Simulation summary

| Formula | Space group | Case | Method | Result |
|---|---|---|---|---|
| TlWCl6 | I-4m2, No. 119 | - | DFT-r2SCAN | mean atomic volume 30.0 Å³/atom |
| EuAuGe | Imm2 | - | r²SCAN+U, with Eu²⁺ and U = 5 eV | energy position of the first unoccupied 4f state from r²SCAN+U 8.5 eV; uppermost filled 4f level position calculated with r2SCAN + Hubbard U -1.7 eV |
| Li5Cr3O8 | P1, No. 1 | gap: HSE06, wavelength: 589, thickness: 500 | an independent-particle absorption spectrum (r²SCAN+U, shifted to HSE06's gap) | calculated optical absorption edge minus bandgap 0.00 eV; polarization-dependent absorption edge shift 0.00 eV; abs. coeff. (589 nm) 24.33 per μm; theoretical maximum solar cell efficiency for a film 500 nm thick 26.5 %; optical constant n at 589 nm 2.52; refractive-index anisotropy at 589 nm 0.535 |
| thiospinel CuTi2S4 | - | - | DFT (LDA) | ρ 4.09 g/cm3; D(EF) 0.60 per eV per atom |